Computed values

| compound | symmetry | system | method | remark | result | lab value |
|---|---|---|---|---|---|---|
| indium phosphide | - | Sn–H defect pair (Sn<sub>In</sub>–H<sub>i</sub>), charge 0, C3v symmetry, local vibrational mode: the 2nd highest of 4, a bend or wag of H across its bond to P, 2-fold degenerate | RPBE at r2SCAN's lattice | - | vibrational wavenumber in the harmonic approximation using a cell with 64 sites and a single k point 737 cm^-1 | - |
| tantalum | Im-3m | randomly distributed F interstitials, c = 12.0/100 per lattice site | DFT (PBEsol) | not fully relaxed | typical F–F nearest-neighbor distance 2.56 Å; typical nearest-neighbor distance from F to Ta 2.08 Å; typical Ta–Ta nearest-neighbor distance 2.72 Å | - |
| clean (111) surface of rhodium | - | band of the symmetric Rh-C stretch of C bonded to O and three Rh (mixed with the skeletal bend at Rh bonded to C and 9 Rh; motion of the slab's own bonds; one mode per cell) at the reacting site after the step CoCp(CO)2 → Co(C5H5)(CO)* + CO*, simulation cell of 1.0 nm² | r2SCAN+rVV10 | the product may have lower forms | bond length averaged over the stretching bonds 2.061 Å; longitudinal Cartesian force constant between the bonded atoms 3.0 eV/Å²; assigned motion's contribution to the vibrational band 38 % | - |
| alpha-aluminum oxide | - | C–Si defect pair (C<sub>Al</sub>–Si<sub>Al</sub>), energetically preferred configuration in each charge state | DD-r2SCAN | not checked against measurements | lowest eigenvalue of the elastic dipole tensor in charge state +2, with the Fermi level at the VBM (positive for lattice expansion) -13.6 eV; second-largest principal value of the elastic dipole tensor P<sub>ij</sub> at q = +2 with the Fermi level at the valence band edge (positive sign for expansion) -13.6 eV; largest principal value of the elastic dipole tensor in charge state +2 with the Fermi level at the VBM (positive for lattice expansion) 17.1 eV | - |
| Ru(10-10) slab, initially bare, with Br surface coverage of 17.4 atoms per square nanometre | - | reaction HBr(g) → Br(surface) + 1/2 H2(g), cell area 0.92 nm² | rev-vdW-DF2//r2SCAN+rVV10 | r2SCAN+rVV10 missed its lab check; a lower structure may exist; a rebuilt layer, which a real surface needn't reach; its electronic state is in doubt; r2SCAN+rVV10's magnetism here may be an artefact | average ΔE of reaction over the coverage range from zero to the present coverage -0.72 eV | - |
| 2H-molybdenum disulphide | P6<sub>3</sub>/mmc | O–Ti defect pair (O<sub>S</sub>–Ti<sub>Mo</sub>), 2H polytype, at the measured lattice, charge -1, Cs symmetry, local vibrational mode: the 3rd highest of 3, mostly of atoms other than the defect's O, in a phonon gap | DFT (PBEsol) | its lab check passed, but had no case like this | vibrational frequency in the harmonic approximation 259 cm^-1 | - |
| the gas-phase oxidative addition Ru(PF3)4 + CH4 → RuH(CH3)(PF3)4 | - | - | PBE0-D3(BJ)//ωB97X-D3(BJ) | the same calculation in ωB97M-V missed its lab check on activation energies | enthalpy barrier at 298 K with respect to the free reactants on the singlet potential energy surface 14.9 kJ mol⁻¹ | - |
| interstitial O at the coincidence interface of B20 CoSi(001) with O-terminated α-quartz SiO2(0001) | - | most favourable interstitial site, a single solute atom per 1.54 nm², 8:7 in-plane cell ratio, misoriented by 0°, SiO<sub>2</sub> strained 2.9%/1.8% | DFT (r2SCAN) | not checked against measurements; an idealized interface, with no sites tried inside the SiO2; the partner has distorted; r2SCAN probably overstates its magnetism; may not be fully relaxed; the host has moments that may be an artifact; the interface was relaxed in a higher electronic state | interstitial segregation energy with respect to bulk CoSi (negative if segregation is exothermic) -4.63 eV | - |
| rupture of the Sc–O linkage of Sc(OH)<sub>2</sub>(H<sub>2</sub>O)–OSi(OH)<sub>3</sub> (a molecular model of scandium silicate) on reaction with H<sub>3</sub>PO<sub>4</sub> in water | - | 3 additional explicit waters, etchant concentration 1 mol/L, via initial coordination of the entering group to the metal | ωB97M-V/C-PCM//B3LYP-D4 | this method missed its lab check; includes the metal's uptake of water; the metal may hold too few waters; forms with a further bridge, which can be much lower, were left out | ΔG of the product complex vs. separated reactants (25 °C) -92.5 kJ mol⁻¹ | - |
| bixbyite In2O3 | Ia-3 | N on O's site next to Zr on In's site, charge 0, C1 symmetry, local vibrational mode: the only one | DFT (r2SCAN) | its lab check passed, but had no case like this | isotopic shift in harmonic frequency on replacing the defect's ¹⁴N with ¹⁵N -16.7 cm^-1 | - |
| ditantalum nitride | P-31m | Fe substituting for N (Fe<sub>N</sub>), lowest-energy inequivalent site | DFT (r2SCAN) | - | Bader charge on Fe -1.61 e; Fe magnetic moment 0.59 μB; Ω<sub>rel</sub> 12.1 Å³; d<sub>min</sub>(Fe-Ta) 2.32 Å | - |
| aminated m-HfO<sub>2</sub>(001) with 3.8 bridging NH<sub>2</sub>/nm² and 3.8 bridging OH/nm² | - | reacted Hf(NMe2)4 (turned into C8H25HfN4 (with H from the slab, on N and O)), 0.95 nm⁻² coverage | r2SCAN on r2SCAN+rVV10 geometries | the surface is metastable, as it has a lower form; other products may be lower | adsorbate-induced VL shift vs. the surface before adsorption -0.05 eV | - |
| α-cristobalite SiO<sub>2</sub>(101) with a single-silanol density of 4.9 nm⁻² | - | band of the antisymmetric Mo-Cl stretch of Cl bonded to Mo (one mode per cell) at the reacting site after the step O-H* + MoCl5 → O-MoCl4* + HCl, simulation cell of 1.6 nm² | rev-vdW-DF2 | the product may have lower forms | bond length averaged over the stretching bonds 2.253 Å | - |
| molybdenum mononitride | Pnma | C at an interstitial site (C<sub>i</sub>), lowest-energy site, C referenced to CH<sub>4</sub> with H<sub>2</sub> as by-product | r2SCAN+rVV10 on rescaled r2SCAN geometries | not checked against measurements; the defect's cell may have distorted, which slightly raises its energy | energy of solution ΔE<sub>sol</sub> (ZPE not included) 4.61 eV; ΔE<sub>sol</sub> (with r2SCAN ZPE correction) 4.05 eV | - |
| HZO | Pc | La–vacancy defect pair (La<sub>Zr</sub>–V<sub>O</sub>), ordered alloy, lowest-energy configuration for each charge state | hybrid DFT (HSE06) | the supercell may bias an open shell's anisotropy; not checked against measurements | thermodynamic transition level ε(0/-1) relative to the valence band maximum at a hydrostatic volumetric strain of -1.5% 4.588 eV; thermodynamic transition level ε(0/-1) relative to the valence band maximum at a hydrostatic volumetric strain of +1.5% 4.548 eV; defect level E(0/-1) − E<sub>v</sub>, (001) biaxial strain of -2% 4.618 eV; defect level E(0/-1) − E<sub>v</sub>, (001) biaxial strain of +2% 4.533 eV; thermodynamic transition level ε(0/-1) relative to the valence band maximum, uniaxial stress along [100] giving -1% strain 4.543 eV; thermodynamic transition level ε(0/-1) relative to the valence band maximum, uniaxial stress along [100] giving +1% strain 4.587 eV | - |
| a-In–Ga–Zn–O with cation ratio In:Ga:Zn = 10:1:1 | - | O atom (bonded to 2 In and 2 Zn at 2.01 to 2.20 Å), sample 6, generated by quenching, no defect introduced | DFT (r2SCAN) | such values missed their lab check; a learned potential made the glass; the sign means little, as η is near 1 | ¹⁷O quadrupole coupling C_Q (eQV_zz/h) -2.53 MHz; electric field gradient asymmetry parameter 1 | - |
| AlCl3 adsorbed on Al/Sc-terminated Al3Sc(111) precovered with 16.4 Al per nm² | - | 1.16 nm² cell | optB88-vdW//rev-vdW-DF2 | the same calculation in rev-vdW-DF2 missed its lab check on clean surfaces; the surface itself rearranges; an adsorbed state may be short-lived | chemisorption or physisorption energy (negative if bound) -1.89 eV; ΔE<sub>ads</sub> relative to the clean surface (positive = weaker adsorption) -0.05 eV | - |
| nickel (132) surface | Fm-3m | stepped surface with (111) terraces, unreconstructed | DFT (PBEsol) | not checked against measurements | surface energy 2.75 J m⁻² | Ni (Fm-3m): mean surface energy 1.73 J/m² |
| amorphous indium-gallium oxide (2:1 In:Ga) | - | O atom (bonded to 4 In at 2.09 to 2.29 Å), sample 7, generated by quenching, no defect introduced | DFT (r2SCAN) | such values missed their lab check; a learned potential made the glass | ¹⁷O quadrupole coupling C_Q (eQV_zz/h) 2.82 MHz; electric field gradient asymmetry parameter 0.88 | - |
| aluminum nitride | - | Ru substituting for Al (Ru<sub>Al</sub>), charge +2, spin 1/2, about Cs symmetry, nucleus: Ru with 4 N at 1.86 to 1.96 Å, part of the defect and with the most spin | PBEsol on HSE06 geometries | transition-metal guests' couplings missed their lab check; the orbital term is left out, and may be large | A<sub>iso</sub>(¹⁰¹Ru) 36.4 MHz; b(¹⁰¹Ru) [A∥ = a + 2b] -27.1 MHz | - |
| added Zn atom in a-ZrB<sub>2</sub> | - | seeded in the largest open-volume sites and relaxed, site-averaged | DFT (r2SCAN) | a learned potential made the glass | Bader charge of Zn at its equilibrium site -0.19 e; V<sub>Bader</sub>(Zn) at the energy minimum 13.4 Å³; magnetic moment of Zn at its equilibrium site 0 μB; nearest-neighbour distance from Zn at its equilibrium position 2.12 Å | - |
| aqueous-phase scission of the zirconium–oxygen bond in Zr(OH)<sub>3</sub>-OZr(OH)<sub>3</sub> (a molecular model for ZrO<sub>2</sub>) by HF | - | 2 additional explicit waters, etchant concentration 1 mol/L, via initial coordination of the entering group to the metal | ωB97M-V/SMD//B3LYP-D4 | this method missed its lab check; includes the metal's uptake of water; the metal may hold too few waters; forms with a further bridge, which can be much lower, were left out | ΔG of the product complex vs. separated reactants (25 °C) -54.7 kJ mol⁻¹ | - |
| amorphous indium-gallium oxide (1:1 In:Ga) | - | Ga atom (with a share of the trapped electrons; neighbours O at 1.85 and 1.88 Å; H at 1.60 Å; nearest metal In at 2.57 Å; 1.27 Å from the defect) at an O vacancy with one H 2.4 Å away (charge -1; as H on metal; the missing O was bonded to 1 In and 2 Ga; the metals nearest to the vacant site are Ga at 1.3 Å, In at 1.9 Å, Ga at 2.2 Å, Ga at 3.6 Å and In at 3.6 Å) | HSE06 ΔSCF on r2SCAN geometries | not checked against measurements; a learned potential made the glass; metals trap two of the electrons, and in HSE06 such forms are almost never as stable as charge +1; without the cell's charged background, about 0.2 eV higher per unit of positive charge | Ga 2p binding energy relative to the average for gallium in the defect-free film -0.74 eV | - |
| RuSi | Pm-3m | dissolved Ta, rich limits set by the pure elements or spontaneous vacancies, ignoring other compounds | optB86b-vdW on r2SCAN geometries | not checked against measurements; this route is in doubt | activation energy for interstitial diffusion at equilibrium under Ru-rich conditions, referenced to the most stable site 8.72 eV; activation energy for interstitial diffusion at equilibrium under Si-rich conditions, referenced to the most stable site 8.46 eV | - |